Calculated properties

Formula; Space group; Case; Theory; Remark; Result
YNiSn; P-62m; (10-10) surface, 12.5 Å film; HSE06 hybrid DFT; -; work function φ 3.20 eV
Mg2CaS3; P-3m1; -; N12; -; compression modulus 73 GPa
ZrPd2Cu; Pmmn; (100) surface, 4.6 Å film; HISS+SOC; -; work function φ 4.54 eV
As2OS2; P1; neutral As monovacancy (site 4 of 4), 30-atom supercell; r2SCAN+rVV10; -; "net μ_spin per cell 1 μ_B; largest atomic spin magnetic moment 0.136 μ_B"
RuSrP2O8; C2/m; -; r2SCAN meta-GGA; -; largest atomic spin magnetic moment 1.246 μ_B
AlGaPtSc; -; (110) thin film, ≈12-Å-thick layer with the outermost Sc substituted by Zr, indices in the ordered crystal's lattice basis; DFT (PBEsol); -; work function φ 3.59 eV
SnLaMg; P4/nmm; (100) surface plane, 13.8 Å slab; DFT (PBEsol); -; near-Fermi-level density of states (DOS, window half-width ≈ 0.2 eV) 0.855 states/eV per atom
Zn2CdSTe2; Imm2; -; HSE06 hybrid DFT; -; computed minimum vertical band gap 1.593 eV
Ba4Te3Se; Im-3m; -; DFT-LDA; -; computed band gap Eg 0.55 eV
ordered Rb1.5K0.5AuSb; Pm; Cs-for-Rb substitution (site 1 of 3), 1 out of 12; HSE06 hybrid DFT; -; ΔE_sub 0.00 eV
TaHfBa2O6; Fm-3m; Rb-for-Ba substitution, 1 out of 8; PET-OMAD-S (machine-learned potential); -; ΔE_sub 0.62 eV
Zn3Au2Rh; P4/mmm; (110) surface plane, 4.3 Å slab; r2SCAN meta-GGA; doubtful; work function φ 4.68 eV
Cu2CoZr; I4/mmm; neutral interstitial B atom, vs. pure elements, 36 atoms/cell; BEEF-vdW; doubtful: it includes the strain energy of another functional's geometry; formation energy E_f 1.01 eV
IrAsTe; Pca21; (010) surface, 6.2 Å film; DFT (PBEsol); -; ionization potential (IP) 5.09 eV
AlPtLaSi2; I4mm; (100) surface plane, 10.9 Å slab; r2SCAN meta-GGA; -; surface energy per unit area 1.06 J/m²
Pt2B; Fddd; (010) surface plane, 6.4 Å slab; HSE06 hybrid DFT; doubtful: it includes the strain energy of another functional's geometry; surface energy per unit area 1.56 J/m²
Sn5Nb; Pmma; vanadium-for-Nb substitution, 1 out of 4; HSE06 hybrid DFT; -; near-Fermi-level density of states (DOS, window half-width ≈ 0.4 eV) 0.390 states/eV per atom
Al4Ga2N3P3; Cm; neutral Al monovacancy (site 4 of 4), 48-atom supercell; DD-RSH-CAM; doubtful; "net μ_spin per cell 0.000 μ_B; largest atomic spin magnetic moment 0.000 μ_B"
InCu8; I4/mmm; -; PET-MAD-S 1.6 (machine-learned potential); -; compression modulus 122 GPa
Sn5Mo; I4/mcm; (100) surface plane, 7.1 Å slab; HSEsol; doubtful: it includes the strain energy of another functional's geometry; surface energy per unit area 0.92 J/m²
ZnPt2RhSc4; R-3m; -; DFT (PBEsol); -; ΔHf -0.97 eV atom⁻¹
RuFrF6; R-3m; (11-20) surface plane, 12.2 Å slab; HSE06 hybrid DFT; -; magnetic moment 0.38 μB per atom
ordered Sb2SSe0.5Te1.5; Cm; -; GW (G0W0@r2SCAN); -; computed band gap Eg 0.68 eV
ordered Hf0.5Ti0.5TaPtS6; P1; -; r2SCAN+D3(BJ); -; ΔHf -1.10 eV atom⁻¹
Co5Ti; Cmmm; (100) surface plane, 3.5 Å slab; r2SCAN+SOC; doubtful; magnetic moment 1.21 μB per atom
Cd2Zn3S2Te3; R3m; neutral S vacancy (next to 1 Cd and 3 Zn), 30-atom cell, from the pure elements; r2SCAN+rVV10+SOC; doubtful: it includes the strain energy of another functional's geometry; formation energy E_f 2.91 eV
AlGa4Co; I4/mcm; neutral Ga monovacancy, 24-atom supercell; SOGGA11; -; near-Fermi-level density of states (DOS, window half-width ≈ 0.4 eV) 0.391 states/eV per atom
ordered InTe0.25Se0.5S0.25; Pm; -; HSE06+D3(BJ); -; "computed largest gap near EF 1.019 eV; computed energy of the lowest unoccupied state relative to the highest occupied state 1.019 eV"
CuCsS; Cmcm; -; r2SCAN+SOC; doubtful; hole effective mass mh* harmonically averaged over directions 0.664 mₑ
AlNb4C2P; P-6m2; (11-20) surface plane, 6.4 Å slab; BEEF-vdW; -; work function φ 4.01 eV
alpha-ZrSi; Pnma; (110) surface, 9.9 Å film; SG4; doubtful: it includes the strain energy of another functional's geometry; surface energy per unit area 2.14 J/m²
CuPt2Y; P4/mmm; neutral Pt monovacancy, vs. pure elements, 32 atoms/cell; HSE06 hybrid DFT; doubtful: it includes the strain energy of another functional's geometry; formation energy E_f 2.32 eV